First-principles data

| Compound | System | Functional | Remark | Result |
|---|---|---|---|---|
| bcc Mo Σ3 (112)[1-10] coherent twin boundary with Ni at the boundary | substitutional at Mo site, 1.37 solute atoms/nm² | PBEsol + Landauer transport | the same calculation in r2SCAN missed its lab check on pure metals' clean boundaries; may not be converged | segregation-induced change in GB specific resistance 0.039 fΩ m²; AR 0.688 fΩ m²; mean electron reflectivity 46.0 %; Landauer conductance per unit cross-sectional area 0.6695 ×10¹⁵ S/m² |
| C atom in an interstitial site of the asymmetric 70° (10 -6 -4 1)/(8 -6 -2 -9) GB in hcp Ru | site at rank 2 of 94 in descending stability according to a machine-learned interatomic potential, solute atoms per area 0.99 nm⁻² | r2SCAN + Landauer transport | this method missed its lab check on pure metals' clean boundaries | segregation-induced change in GB specific resistance -0.037 fΩ m²; AR 0.722 fΩ m²; ⟨R⟩ for electrons impinging from the (10 -6 -4 1) grain 50.3 %; ⟨R⟩ for electrons impinging from the (8 -6 -2 -9) grain 56.3 %; Landauer conductance per unit cross-sectional area 0.7374 ×10¹⁵ S/m² |
| H at the Σ3(111)[1-10] coherent twin boundary in fcc Cu | interstitial, 6.02 solute atoms/nm² | LAK + Landauer transport | the same calculation in r2SCAN missed its lab check on pure metals' clean boundaries; the solute hardly binds there; the solute's site lies off the boundary plane; may not be converged | segregation-induced change in GB specific resistance 0.0963 fΩ m²; AR 0.122 fΩ m²; mean electron reflectivity 12.0 %; Landauer conductance per unit cross-sectional area 0.9817 ×10¹⁵ S/m² |